Simulation summary

Task: estimate the revPBE result for monoclinic Ti3ZrHf2H6 (#6) (remark: doubtful: it includes the strain energy of another functional's geometry).
Answer: energy of mixing from ZrTiH2 and HfTiH2 in the Pm structure 1.548 meV/atom